Calculated properties

According to LAK on r²SCAN geometries, an O atom (bonded to 3 In and 1 Zn at 1.93 to 2.29 Å) in In-Zn-O in the amorphous phase (In:Zn at. ratio 1:1) (defect-free, quenched sample 7) (remark: such values missed their lab check; a learned potential made the glass) has a NQCC C_Q for ¹⁷O of 2.01 MHz.
According to PBEsol, the [010]-oriented step edge on the (100) face of Ni in Fm-3m, #225 (unreconstructed, one layer high, from the vicinal (501) surface with terraces 8.7 Å wide, for the Ni atom with 9 neighbours within 2.94 Å) has a z − z_bulk (z along the outward normal of the vicinal surface) of 0.02 angstrom, a mean signed deviation of bond lengths from their bulk values of -0.5 %, a centre of the occupied d band (εd − EF) of -1.81 eV and a local magnetic moment of 0.71 μB.
At the HSE06-D3(BJ)//r²SCAN+rVV10 level, the etch step (*N)2(*NH)Si(OH) + H2O(g) + H2O(g) → (*N)2Si(OH)2···*NH2 + H2O(g) (H2O adding across the Si-N back bond (to *NH), with a second H2O as the proton's relay) on β-Si3N4(0001) (OH: 6.0 nm⁻², NH: 6.0 nm⁻²) (1.50 nm² cell) (remark: one edge is a state of the slab's back; the surface is metastable, as it has a lower form) shows a theoretical electronic gap of the starting thin slab model, counting surface states of 5.02 eV, a highest occupied orbital energy of the initial slab on the absolute vacuum scale of -7.26 eV, a position of the slab's lowest empty level prior to reaction, with the vacuum level set to zero of -2.24 eV, a theoretical thin-slab energy gap at the reaction saddle point, taking surface states into account of 5.02 eV, a theoretical HOMO–LUMO gap of the thin slab after the step (including surface states, any gaseous product removed) of 5.02 eV and a highest occupied eigenvalue of the reacted slab, referenced to the vacuum level, with no gas-phase products present of -6.77 eV.
At the harmonic transition-state theory on r²SCAN+rVV10//rev-vdW-DF2 level, the SiH2CH3–H bond-breaking step SiH3CH3* → SiH2CH3* + H* on Si-terminated CoSi2(111) with 0.7 iPr-dad nm⁻² preadsorbed (1.49 nm² cell, iPr-dad: 1,4-diisopropyl-1,4-diazabutadiene) (remark: the same calculation in rev-vdW-DF2 missed its lab check on clean surfaces' barriers; DFT didn't follow the whole path; an earlier saddle may be higher) shows a decadic logarithm of the forward rate coefficient in s⁻¹ at 200 °C of 13.0, a decadic logarithm of the forward rate coefficient in s⁻¹ at 300 °C of 13.1, a decadic logarithm of the forward rate coefficient in s⁻¹ at 400 °C of 13.1 and a log10(k_rev/s⁻¹) at 300 °C, per site at unit coverages of 3.5.
At the rev-vdW-DF2 level, the band of the O-H stretch of hydrogen-bonded OH bonded to Si (the lower in wavenumber of 2 such; one mode per cell) at the reacting site after the step Ru(chd)(CO)3 → Ru(chd)(CO)2* + CO (chd = 1,3-cyclohexadiene) on low-cristobalite SiO2(101) (single-silanol coverage: 4.9 nm⁻²) (1.6 nm² cell) (remark: such values missed their lab check in r2SCAN+rVV10; the product may have lower forms) shows a harmonic frequency of 3541 1/cm.
According to RPBE, diffusion of the pair of substitutional Ru and a vacancy on Al sites along the Σ5 (210)[001] symmetric tilt grain boundary in L12 Al3Sc (remark: not checked against measurements) has a migration barrier along [001] of 1.51 eV.
According to r²SCAN+rVV10, KTaO3 in its perovskite form ((111) film at -2% biaxial strain, space group R-3m) (remark: not checked against measurements) has a mean bond distance around K of 2.791 angstrom, a shortest nearest-neighbour bond length at K sites of 2.759 angstrom, an effective coordination number (ECN) of potassium of 11.9, a greatest distance of any K atom from its ideal site of 0.00 angstrom, a mean bond distance around Ta of 1.976 angstrom and a shortest nearest-neighbour bond length at Ta sites of 1.976 angstrom.
According to r²SCAN+rVV10//rev-vdW-DF2, the reaction MoO2(acac)2* → MoO2(CH3C(O)CHC(CH2)O)(acac)* + H* on Mo(111) (acac: acetylacetonate) (remark: this method puts whole depositions too far uphill) has a reaction energy E_rxn, non-interacting separate adsorbates of -1.42 eV.
According to r²SCAN+rVV10, initially bare Co(0001), after adsorbing 6.3 Cl per nm² (0.63 nm² cell) has a mean Bader charge (added Cl bonded to 3 Co, in an hcp hollow) of -0.55 e and a mean Cl-Co bond length (added Cl bonded to 3 Co, in an hcp hollow) of 2.343 Å.
At the G0W0@ωB97X-D3(BJ)//ωB97X-D3(BJ) level, gaseous MgCp(OtBu) (name: (tert-butoxo)(cyclopentadienyl)magnesium) (remark: not checked against measurements) shows an ionisation energy of occupied level 14, counted from the highest, degenerate levels grouped of 18.2 eV, an ionisation energy of occupied level 15, counted from the highest, degenerate levels grouped of 21.9 eV, an ionisation energy of occupied level 16, counted from the highest, degenerate levels grouped of 22.6 eV, an ionisation energy of occupied level 17, counted from the highest, degenerate levels grouped of 24.1 eV, an ionisation energy of occupied level 18, counted from the highest, degenerate levels grouped of 27.1 eV and an ionisation energy of occupied level 19, counted from the highest, degenerate levels grouped of 29.1 eV.
According to PBEsol ΔSCF on r²SCAN+rVV10 geometries, a C atom (in a molecule with no bond to the surface; bonded to O and 3 C; one of 4 alike) of intact adsorbed Hf(OtBu)4 on hydroxylated (0001) surface of α-Al2O3 with a bridging OH density of 15.3 nm⁻² (coverage 0.73 per nm²) (remark: its lab check passed, but had no case like this) has a C 1s core ionization energy (relative to the vacuum level of the surface with no adsorbate, calibrated using one experimental peak) of 291.17 eV.
At the PBE0-D3(BJ)/SMD//B3LYP-D4 level, the reaction in water in which HF, acting with H3PO4, cleaves the Si–O bond of a Si(OH)F2-OSi(OH)3 cluster used to model SiO2 (3 further explicit waters, etchant at 1 mol/L, its parts already together, associative path) (remark: this method missed its lab check; the change with temperature is unreliable) shows a lg(k/s⁻¹) per bond from Eyring theory at 80 °C and c(preassociated etchant) = 1 mol/L of 5.8 and a lg(k/s⁻¹) per bond from Eyring theory at 160 °C and c(preassociated etchant) = 1 mol/L of 4.9.